Computed values

According to r2SCAN+D3(BJ)-ATM, CsMgH$_{2}$F [P4/mmm, tetragonal] has a cell volume per atom of 15 A^3/atom.

At the AM05 level, YSH [P$\bar{6}$m2, hexagonal] (+1.6% equibiaxial strain in (11$\bar{2}$0)) shows a strain energy E$_{s}$ of 4.937 meV per atom and a mean in-plane stress σ$_{∥}$ (positive = tensile) of 3.332 GPa.

According to SCAN+rVV10, LiS$_{8}$ [P$\bar{1}$, triclinic] (6 GPa) has a cell volume per atom of 18 A^3/atom.

According to DFT-PBEsol, Zr$_{2}$Pt$_{2}$GaSb [I$\bar{4}$2d, tetragonal] (+1.6% [110] uniaxial strain) has a strain energy E$_{s}$ of 2.800 meV per atom and an applied uniaxial stress (σ > 0 for tension) of 2.775 GPa.

At the r2SCAN+rVV10 level, In3CrNi2O6 [C2/m] shows a net spin moment of 0.4 μB per atom.

At the DFT-r2SCAN level, Hg$_{3}$Te$_{2}$I$_{2}$ [I2$_{1}$3, cubic] shows an electron effective mass of 0.29 m_0.

At the MACE-MPA-0 (machine-learned potential) level, ReRhCoSi [F$\bar{4}$3m, cubic] (cell parameters taken from MnRhCoSi) (remark: without LO-TO splitting) shows a highest phonon wavenumber at q = 0 (without LO–TO splitting) of 235 1/cm.

According to DFT-r2SCAN, In$_{3}$AlSb$_{2}$As$_{2}$ [R3m, rhombohedral] has a cell volume per atom of 30 A^3/atom.

At the WC level, In$_{6}$BiSbTe$_{4}$ [C2/m, monoclinic] shows a calculated energy gap of 0.0 eV.

According to DFT-PBEsol, SrIrCoSi2 [I-4m2] has a lowest zone-center optical phonon frequency (negative if imaginary) of 141.5 1/cm, a phonon resistivity ρ$_{ph}$ perpendicular to c at T = 300 K of 22.84 uOhm cm, an e-ph resistivity at 300 K (I ∥ c) of 12.01 uOhm cm, a total EPC strength λ of 0.226 and a 300 K electron mean free path of 11.76 nm.

According to DFT-r2SCAN, NaCuHgHfSSe$_{3}$ [P1, triclinic] has an electron effective mass of 0.54 m_0.

According to DFT-r2SCAN, Mg$_{2}$ZrSO$_{3}$ [Cm, monoclinic] (remark: doubtful) has a hole effective mass (harmonic mean over directions) of 0.779 m_0.

At the DFT-r2SCAN level, MgPd$_{5}$ [Cmmm, orthorhombic] (-1.2% equibiaxial strain in (001)) shows a lowest zone-center optical phonon frequency (negative if imaginary) of 114.2 1/cm.

At the DFT-r2SCAN level, Mg$_{4}$GeS$_{2}$O$_{3}$ [Cm, monoclinic] shows a lowest zone-center optical phonon frequency (negative if imaginary) of -298.0 1/cm, an average high-frequency dielectric constant of 4.723 and a directionally averaged long-wavelength refractive index of 2.173.

According to DFT-r2SCAN, CaLaAgS$_{3}$ [P2$_{1}$/m, monoclinic] has an electron effective mass of 0.52 m_0.

According to PET-OMat-S (machine-learned potential), SnBi$_{2}$Te$_{4}$ [R$\bar{3}$m, rhombohedral] (remark: doubtful: it includes the strain energy of another functional's geometry) has a ΔH$_{f}$ of -0.2 eV/atom. In experiments on it, the formation enthalpy is -170.5 kJ/mol (298 K, EMF).